Computed values

crystal; symmetry; system; method; remark; shortest O-Pt distance [Å]; distance of O from the nearest ideal Pt site (a vacated one) [Å]
Pt; Fm-3m; O trapped at a vacancy, O next to 3 Pt; r2SCAN; run without spin, though r2SCAN would give the crystal moments; 1.99; 1.34